Simulation summary

MoNi9Si2 [P4/mmm] | r2SCAN meta-GGA | number of electrons in occupied 4d states per Mo atom: 5.4 | centroid of the occupied Mo 4d PDOS (E_F = 0): -3.90 eV | number of electrons in occupied 3d states per Ni atom: 8.8 | centroid of the occupied Ni 3d PDOS (E_F = 0): -2.51 eV | number of electrons in occupied 3p states per Si atom: 3.1 | centroid of the occupied Si 3p PDOS (E_F = 0): -5.28 eV
Cs2NiU3O12 [R-3m] | r²SCAN+U | number of electrons in occupied 5f states per U atom: 2.4 | DOS-weighted average of E − E_VBM over occupied U 5f states: -2.02 eV | number of electrons in occupied 2p states per O atom: 4.6 | DOS-weighted average of E − E_VBM over occupied O 2p states: -2.22 eV
Heusler Pd2HfIn | r2SCAN meta-GGA | number of electrons in occupied 5p states per In atom: 2.5 | centroid of the occupied In 5p PDOS (E_F = 0): -3.21 eV
SrPdF4 [I4/mcm] | r2SCAN meta-GGA | number of electrons in occupied 4d states per Pd atom: 8.4 | DOS-weighted average of E − E_VBM over occupied Pd 4d states: -1.28 eV | number of electrons in occupied 2p states per F atom: 5.7 | DOS-weighted average of E − E_VBM over occupied F 2p states: -4.31 eV
TlNpWO6 [Cm] | r²SCAN+U | number of electrons in occupied 6s states per Tl atom: 1.9 | DOS-weighted average of E − E_VBM over occupied Tl 6s states: -3.79 eV | number of electrons in occupied 6p states per Tl atom: 0.4 | DOS-weighted average of E − E_VBM over occupied Tl 6p states: -3.11 eV | number of electrons in occupied 6d states per Np atom: 1.5 | DOS-weighted average of E − E_VBM over occupied Np 6d states: -4.18 eV
CaCuGe2O6 [P21/c] | r²SCAN+U | number of electrons in occupied 2p states per O atom: 5.1 | DOS-weighted average of E − E_VBM over occupied O 2p states: -2.80 eV
W4Mo5 [I4/mmm] | r2SCAN meta-GGA | number of electrons in occupied 5d states per W atom: 4.9 | centroid of the occupied W 5d PDOS (E_F = 0): -3.18 eV | number of electrons in occupied 4d states per Mo atom: 5.2 | centroid of the occupied Mo 4d PDOS (E_F = 0): -3.05 eV
NpRu2Si2 [I4/mmm] | r2SCAN meta-GGA | number of electrons in occupied 3p states per Si atom: 2.6 | centroid of the occupied Si 3p PDOS (E_F = 0): -3.59 eV
BaNbO2N [P4/mmm] | r2SCAN meta-GGA | number of electrons in occupied 5p states per Ba atom: 5.9 | DOS-weighted average of E − E_VBM over occupied Ba 5p states: -11.73 eV | number of electrons in occupied 4d states per Nb atom: 2.7 | DOS-weighted average of E − E_VBM over occupied Nb 4d states: -4.30 eV | number of electrons in occupied 2p states per O atom: 5.0 | DOS-weighted average of E − E_VBM over occupied O 2p states: -4.05 eV
MnGa2AsO8 [Cmmm] | r²SCAN+U | number of electrons in occupied 3d states per Mn atom: 4.7 | centroid of the occupied Mn 3d PDOS (E_F = 0): -3.93 eV | number of electrons in occupied 4s states per Ga atom: 0.5 | centroid of the occupied Ga 4s PDOS (E_F = 0): -5.96 eV | number of electrons in occupied 4p states per Ga atom: 0.7 | centroid of the occupied Ga 4p PDOS (E_F = 0): -3.99 eV
Pd9AlSn2 [P4/mmm] | r2SCAN meta-GGA | number of electrons in occupied 5p states per Sn atom: 2.4 | centroid of the occupied Sn 5p PDOS (E_F = 0): -4.20 eV
Gd2HfO5 [C2/c] | r2SCAN meta-GGA | number of electrons in occupied 5d states per Gd atom: 1.2 | DOS-weighted average of E − E_VBM over occupied Gd 5d states: -2.19 eV | number of electrons in occupied 4f states per Gd atom: 7.1 | DOS-weighted average of E − E_VBM over occupied Gd 4f states: -1.99 eV | number of electrons in occupied 5d states per Hf atom: 1.7 | DOS-weighted average of E − E_VBM over occupied Hf 5d states: -2.74 eV
SrEuGeSe4 [Ama2] | r²SCAN+rVV10 | number of electrons in occupied 4p states per Se atom: 4.7 | DOS-weighted average of E − E_VBM over occupied Se 4p states: -3.52 eV
Ba3PaPu2O9 [C2/m] | r²SCAN+U | number of electrons in occupied 6d states per Pu atom: 1.4 | DOS-weighted average of E − E_VBM over occupied Pu 6d states: -4.90 eV | number of electrons in occupied 5f states per Pu atom: 5.0 | DOS-weighted average of E − E_VBM over occupied Pu 5f states: -1.77 eV | number of electrons in occupied 2p states per O atom: 4.8 | DOS-weighted average of E − E_VBM over occupied O 2p states: -4.29 eV
V3CoRh6 [P21/m] | r2SCAN meta-GGA | number of electrons in occupied 3d states per V atom: 3.8 | centroid of the occupied V 3d PDOS (E_F = 0): -2.21 eV | number of electrons in occupied 3d states per Co atom: 7.7 | centroid of the occupied Co 3d PDOS (E_F = 0): -2.68 eV | number of electrons in occupied 4d states per Rh atom: 8.2 | centroid of the occupied Rh 4d PDOS (E_F = 0): -3.21 eV
MnRuIrSn [F-43m] | r2SCAN meta-GGA | number of electrons in occupied 3d states per Mn atom: 5.5 | centroid of the occupied Mn 3d PDOS (E_F = 0): -3.05 eV | number of electrons in occupied 4d states per Ru atom: 7.6 | centroid of the occupied Ru 4d PDOS (E_F = 0): -2.40 eV | number of electrons in occupied 5d states per Ir atom: 8.2 | centroid of the occupied Ir 5d PDOS (E_F = 0): -3.22 eV
Ta2NbIr [P42/mmc] | r2SCAN meta-GGA | number of electrons in occupied 5d states per Ta atom: 4.0 | centroid of the occupied Ta 5d PDOS (E_F = 0): -2.59 eV | number of electrons in occupied 4d states per Nb atom: 4.3 | centroid of the occupied Nb 4d PDOS (E_F = 0): -2.57 eV | number of electrons in occupied 5d states per Ir atom: 7.8 | centroid of the occupied Ir 5d PDOS (E_F = 0): -3.70 eV
CaZn2Br6·6H2O [C2/m] | r²SCAN+rVV10 | number of electrons in occupied 4p states per Br atom: 5.6 | DOS-weighted average of E − E_VBM over occupied Br 4p states: -1.16 eV
Bi2ZnO6 [P-31m] | r2SCAN meta-GGA | number of electrons in occupied 6s states per Bi atom: 1.0 | DOS-weighted average of E − E_VBM over occupied Bi 6s states: -8.87 eV | number of electrons in occupied 6p states per Bi atom: 1.1 | DOS-weighted average of E − E_VBM over occupied Bi 6p states: -3.87 eV | number of electrons in occupied 3d states per Zn atom: 9.9 | DOS-weighted average of E − E_VBM over occupied Zn 3d states: -4.19 eV
MgRu6P4 [P-6m2] | r2SCAN meta-GGA | number of electrons in occupied 4d states per Ru atom: 7.4 | centroid of the occupied Ru 4d PDOS (E_F = 0): -2.83 eV | number of electrons in occupied 3p states per P atom: 3.4 | centroid of the occupied P 3p PDOS (E_F = 0): -5.20 eV
CaY15O24 [C2] | r2SCAN meta-GGA | number of electrons in occupied 4d states per Y atom: 1.2 | centroid of the occupied Y 4d PDOS (E_F = 0): -1.89 eV | number of electrons in occupied 2p states per O atom: 4.9 | centroid of the occupied O 2p PDOS (E_F = 0): -1.32 eV
Sr3Rh3P2 [Pnma] | r2SCAN meta-GGA | number of electrons in occupied 4d states per Rh atom: 8.7 | centroid of the occupied Rh 4d PDOS (E_F = 0): -2.43 eV | number of electrons in occupied 3p states per P atom: 3.9 | centroid of the occupied P 3p PDOS (E_F = 0): -4.07 eV
BaAg2In [P63/mmc] | r2SCAN meta-GGA | number of electrons in occupied 5p states per In atom: 3.0 | centroid of the occupied In 5p PDOS (E_F = 0): -1.95 eV
HfCrRh14 [P4/mmm] | r2SCAN meta-GGA | number of electrons in occupied 5d states per Hf atom: 2.9 | centroid of the occupied Hf 5d PDOS (E_F = 0): -3.27 eV | number of electrons in occupied 3d states per Cr atom: 4.8 | centroid of the occupied Cr 3d PDOS (E_F = 0): -2.15 eV | number of electrons in occupied 4d states per Rh atom: 8.2 | centroid of the occupied Rh 4d PDOS (E_F = 0): -3.01 eV
CaCr2O4 [Cmcm] | r²SCAN+U | number of electrons in occupied 3d states per Cr atom: 4.1 | DOS-weighted average of E − E_VBM over occupied Cr 3d states: -2.49 eV | number of electrons in occupied 2p states per O atom: 5.1 | DOS-weighted average of E − E_VBM over occupied O 2p states: -3.51 eV
La6RhIr2Pd [R3] | r2SCAN meta-GGA | number of electrons in occupied 5d states per La atom: 2.0 | centroid of the occupied La 5d PDOS (E_F = 0): -2.23 eV | number of electrons in occupied 4f states per La atom: 0.2 | centroid of the occupied La 4f PDOS (E_F = 0): -2.27 eV | number of electrons in occupied 4d states per Rh atom: 8.3 | centroid of the occupied Rh 4d PDOS (E_F = 0): -2.69 eV
Mg3Ru2ZnSn3 [P-62m] | r2SCAN meta-GGA | number of electrons in occupied 5p states per Sn atom: 3.2 | centroid of the occupied Sn 5p PDOS (E_F = 0): -3.53 eV
La4GaSi3 [Pmm2] | r2SCAN meta-GGA | number of electrons in occupied 4p states per Ga atom: 2.1 | centroid of the occupied Ga 4p PDOS (E_F = 0): -1.98 eV | number of electrons in occupied 3p states per Si atom: 2.8 | centroid of the occupied Si 3p PDOS (E_F = 0): -2.52 eV
Nd3Si2O8Cl [C2/c] | r2SCAN meta-GGA | number of electrons in occupied 3p states per Cl atom: 5.4 | DOS-weighted average of E − E_VBM over occupied Cl 3p states: -1.51 eV
Mg2Pd6BAs [P-1] | r2SCAN meta-GGA | number of electrons in occupied 4p states per As atom: 3.8 | centroid of the occupied As 4p PDOS (E_F = 0): -4.52 eV
Y2VRu5Si2 [P4/mbm] | r2SCAN meta-GGA | number of electrons in occupied 4d states per Y atom: 2.1 | centroid of the occupied Y 4d PDOS (E_F = 0): -2.46 eV | number of electrons in occupied 3d states per V atom: 3.7 | centroid of the occupied V 3d PDOS (E_F = 0): -2.07 eV | number of electrons in occupied 4d states per Ru atom: 7.5 | centroid of the occupied Ru 4d PDOS (E_F = 0): -2.36 eV
CaTi2Rh3 [P4/mmm] | r2SCAN meta-GGA | number of electrons in occupied 3d states per Ti atom: 2.7 | centroid of the occupied Ti 3d PDOS (E_F = 0): -2.92 eV | number of electrons in occupied 4d states per Rh atom: 8.4 | centroid of the occupied Rh 4d PDOS (E_F = 0): -3.05 eV